1. HfP2 [Pnma]: derived from the RPA on formation and cohesion (on r2SCAN's orbitals) RPA formation energy of the compound per P atom -1.46 eV
2. molybdenum tetraphosphide (MoP4) [C2/c, #15]: derived from the RPA on formation and cohesion (on r2SCAN's orbitals) RPA formation energy of the compound per P atom -0.46 eV